Calculated properties

Task: estimate the GGA-PBE result for hexagonal GeSi [P-6m2] (at 1.5 GPa).
Answer: volume per atom 21.7 Å³ per atom

Q: What does r²SCAN+rVV10 give for TiMg [Pm-3m] (remark: doubtful: it includes the strain energy of another functional's geometry)?
A: The ΔEf is 0.26 eV per atom.

Task: estimate the GGA-PBE result for trigonal AlInN2 [P3m1].
Answer: volume per atom 13.3 Å³ per atom

Task: estimate the SevenNet-0 (machine-learned potential) result for rhombohedral Hf3N5V2 [R-3m].
Answer: bulk modulus B 257 GPa